Calculated properties

[DFT (r2SCAN)] orthorhombic BaAuSn in No. 44: density = 8.54 g/cm³, cohesive energy = 3.71 eV/atom, states at Fermi level = 0.272 per eV per atom